| Crystal | Space group | System | lab value | Method | Remark | Electron affinity χ [eV] |
|---|---|---|---|---|---|---|
| 3R-MoSSe | R3m | 2D form, 4 layers thick | - | hybrid DFT (HSE06) | doubtful: the step to a band edge, which was taken from another method's bands, may not hold here | 5.95 |
| Ga2AlP3 | P3m1 | (11-20) surface, 3.9 Å film | - | PBE+D3 | - | 3.60 |
| W2MoS5Se | - | S(W)[0] (next to 5 S and 1 Se) in a sheet, 27-atom simulation cell | - | DFT (r2SCAN) | doubtful | 4.95 |
| AgPAsI | Pmm2 | (110) surface, 5.5 Å film | - | DFT (LDA) | - | 4.77 |
| zinc-blende CdSe | F-43m | (110) surface, 12.9 Å film | CdSe (hexagonal, P63mc): electron affinity = 4.95 eV | hybrid DFT (HSE06) | - | 4.14 |
| zinc-blende ZnO | - | (110)-oriented surface, 9.8-Å-thick slab | ZnO (P63mc): electron affinity = 4.2 eV | TPSS | - | 4.71 |
| MgPbSSe | R3m | (11-20)-oriented surface, 4.0-Å-thick slab | - | DFT (PBE) | - | 2.85 |
| Ga2Al3As5 | R3m | (11-20)-oriented surface, 8.1-Å-thick slab | - | DFT (PBE) | - | 4.08 |
| CsKF2 | P4/mmm | (110)-oriented surface, 11.4-Å-thick slab | - | DFT (PBEsol) | - | 0.76 |
| chalcopyrite CuInSe2 | I-42d | (110) surface, 8.2 Å film | CuInSe2 (chalcopyrite, I-42d): electron affinity = 4.58 eV (300 K) | PBE+D3(BJ) | - | 4.31 |
| Ga4PAs3 | R3m | (11-20)-oriented surface, 6.0-Å-thick slab | - | DFT (PBEsol) | - | 4.72 |
| SnZnS2 | - | In substituting for Sn in a sheet, 11.1% In | - | PBE+D3(BJ) | doubtful | 5.26 |
| cadmium(II) telluride (CdTe) | - | (10-10) surface slab, ca. 12 Å thick, outermost tellurium exchanged for sulfur | - | PBEsol+D3(BJ) | - | 4.69 |
| InGaAlAs3 | P3m1 | (11-20) surface, 4.1 Å film | - | HSEsol | - | 3.47 |
| Si5C | I-4m2 | (100)-oriented surface, H-capped slab of thickness 5.4 Å | - | DFT (PBEsol) | - | 3.90 |
| GeSi3C3Sn | P3m1 | (11-20)-oriented surface, 6.7-Å-thick slab | - | DFT (LDA) | - | 4.42 |
| chalcopyrite CGSe | I-42d | (110)-oriented surface, 7.8-Å-thick slab | CuGaSe2 (I-42d): electron affinity = 4 eV | DFT (LDA) | - | 4.23 |
| BPC2 | P2221 | (110) surface, 14.3 Å film | - | RPBE | - | 4.52 |
| gamma-nitrate of potash | - | (11-20)-oriented surface, 11.0-Å-thick slab | - | PBE+D3 | - | 2.94 |
| In2Ga2S3Te | Cm | 2D form, layer count 1 | - | PBE+D3(BJ) | - | 4.26 |
| Ba2ZnO3 | C2/c | (001) surface, 18.7 Å film | - | DFT (PBEsol) | - | 1.70 |
| Cu4TiS4 | I-42m | (001)-oriented surface, 15.7-Å-thick slab | - | WC | - | 4.81 |
| Sr2ZrTiO6 | I4/m | (100) surface, 11.4 Å film | - | DFT (PBE) | - | 3.10 |
| Si2GeSn | P3m1 | (11-20)-oriented surface, H-capped slab of thickness 8.1 Å | - | DFT (PBEsol) | - | 3.42 |